Formula  Symmetry  Theory  Result
tetragonal Pt14NbTi  P4/mmm  r2SCAN  Fermi-level density of states g(EF) in the presence of SOC 0.91 per eV per atom; cohesive energy including spin-orbit coupling 5.62 eV/atom
rhombohedral PuHI2  R3m  r2SCAN+rVV10  Pugh ratio (K/G) 1.56; longitudinal acoustic velocity 2.51 km/s; transverse sound velocity 1.47 km/s; average elastic wave velocity vm 1.63 km/s; Debye characteristic temperature 160 K; κph,min 0.33 W m-1 K-1
rhombohedral Zn8AgLa3  R3m  r2SCAN  closest Zn–Zn contact distance 2.71 angstrom; La–Zn nearest-neighbor distance 3.15 angstrom; Ag–Zn nearest-neighbor distance 3.20 angstrom
monoclinic RhNaF4  P21/c  r2SCAN  average Bader volume of Na 8.4 Å^3; average Bader volume of Rh 11.9 Å^3; average Bader volume of F 13.3 Å^3
monoclinic SnRbSbTe3  P21/m  r2SCAN+rVV10  atomic volume 38 Å^3/atom
orthorhombic InZnNb6  Cmmm  r2SCAN  width of the energy range where the principal components of Re ε differ in sign 0.00 eV; average interband ε₂ between 800 and 2500 nm 46
monoclinic InPdSr2O6  P21/c  r2SCAN  absolute value of eQV_zz/h at the indium nucleus 18.3 MHz; highest nuclear quadrupole resonance frequency of indium 2.91 MHz
orthorhombic HgPd2Ca2  Immm  r2SCAN  absolute value of eQV_zz/h at the palladium nucleus 184 MHz; highest nuclear quadrupole resonance frequency of palladium 51.7 MHz